Computed values

Task: estimate the evGW0@PBEsol result for CsAlBiH [P3m1].
Answer: theoretical band gap 1.24 eV

Task: estimate the r2SCAN+SOC result for Rh2In2Sn [P-3m1].
Answer: theoretical band gap 0.00 eV

Q: What does HSE06 give for WMoSSe3 [P2_1/m]?
A: The theoretical band gap is 1.42 eV.

Task: estimate the r2SCAN result for Sc4MoWO12 [Amm2].
Answer: theoretical band gap 3.48 eV

Task: estimate the GW (G0W0 from PBE) result for ScInGaAlAs4 [Pm].
Answer: theoretical band gap 1.25 eV

Q: What does HISS+SOC give for CaBiBS4 [C2/m]?
A: The theoretical band gap is 2.86 eV.

Task: estimate the HISS result for a film with its surfaces parallel to the (101) planes of VMo4Si3 (slab thickness of about 11 Å, indexed in the ordered cell, Mo atoms nearest the surface replaced with W).
Answer: theoretical band gap 0.00 eV

Task: estimate the HSE12s result for a (110) slab of MnCo2Al3 [P4/mmm] (t_film = 4.0 Å).
Answer: theoretical band gap 0.00 eV

Q: What does r2SCAN give for a (100) slab of KNaCdSnS4 [I-4] (t_film = 10.5 Å)?
A: The theoretical band gap is 2.38 eV.

Q: What does HSEsol give for a (010) slab of CoNiB [Fdd2] (t_film = 9.2 Å)?
A: The theoretical band gap is 0.00 eV.

Task: estimate the LDA result for HfPd4In3 [I4/mmm].
Answer: theoretical band gap 0.00 eV

Q: What does r2SCAN give for Li3ZnSc8Ni4 [I4/mmm]?
A: The theoretical band gap is 0.00 eV.